First-principles data

* CeCrRu [Imma, No. 74]: PET-OMat-S (machine-learned potential) (remark: not the ground state) Hill-averaged shear modulus GH 18.77 GPa, E_Hill 53.64 GPa, VRH Poisson's ratio 0.429, polycrystalline longitudinal sound velocity 3.993 km s⁻¹, shear sound speed (polycrystalline) 1.412 km s⁻¹, θD from elastic constants 184.9 K
* CrPt [Pmma]: PET-OMat-S (machine-learned potential) (remark: not the ground state) Hill-averaged shear modulus GH 117.3 GPa, E_Hill 299.7 GPa, VRH Poisson's ratio 0.278, polycrystalline longitudinal sound velocity 5.006 km s⁻¹, shear sound speed (polycrystalline) 2.777 km s⁻¹, θD from elastic constants 386.8 K
* AlGa3NP3 [R3m, No. 160]: PET-MAD-S 1.6 (machine-learned potential) Hill-averaged shear modulus GH 53.45 GPa, E_Hill 134.8 GPa, C11 164.4 GPa, C12 62.17 GPa, C13 45.83 GPa, C33 211.8 GPa
* GeMg2Rh4Zr [P4/mmm, No. 123]: MACE-MPA-0 (machine-learned potential) Hill-averaged shear modulus GH 63.56 GPa, E_Hill 168.7 GPa, C11 245.3 GPa, C12 92.54 GPa, C13 141.4 GPa, C33 227.6 GPa